Compound & Space group & Case & Functional & Remark & Result \\
\hline
tetragonal CaNiCoC₂ & #119 & - & DFT-r2SCAN & - & average DOS within approximately ±0.2 eV of the Fermi level 0.628 states/eV per atom; Voigt–Reuss–Hill shear modulus 49.74 GPa; Hill Young's modulus EH 133.4 GPa; C11 296.4 GPa; C12 78.52 GPa; C13 79.27 GPa \\
orthorhombic Ti₄MoGeSi₂ & #44 & under biaxial strain of -2.4% in the (001) plane & DFT-HSE06 & - & average DOS within approximately ±0.2 eV of the Fermi level 0.415 states/eV per atom; strain energy 10.23 meV/atom; mean in-plane stress σ∥ (positive = tensile) -4.753 GPa \\
monoclinic FeMnPtPd₂Ni₃ & #6 & at 4.5 GPa & DFT-HSE06 & doubtful: the cell isn't fully relaxed & average DOS within approximately ±0.2 eV of the Fermi level 0.362 states/eV per atom; degree of spin polarisation around EF -34.74 %; largest on-site spin moment 4.207 μ_B \\
cubic InSnSb & #216 & - & DFT-HSE06 & - & average DOS within approximately ±0.2 eV of the Fermi level 0.598 states/eV per atom; mean magnitude of the group velocity on the Fermi surface 10.53 10⁵ m/s \\